{"compound": "Hf4GeC2Bi(11-20) surface", "space_group": "P-6m2", "system": "8.3 Å film", "method": "r2SCAN+SOC", "remark": "doubtful: it includes the strain energy of another functional's geometry", "surface energy γ [J/m2]": 1.8}
{"compound": "YNiZn3(001) surface", "space_group": "P2_1/m", "system": "13.0 Å film", "method": "HISS", "work function Φ [eV]": 3.3}
{"compound": "Pt7Sn3(100) surface", "space_group": "C2/m", "system": "22.8 Å film", "method": "HSE06", "density of states within about 0.2 eV of the Fermi energy [states/eV per atom]": 0.211}
{"compound": "TiMoAuAl", "space_group": "Pmmm", "method": "r²SCAN", "lattice constant a [angstrom]": 3.430, "b lattice parameter [angstrom]": 4.100, "c-axis length [angstrom]": 4.428}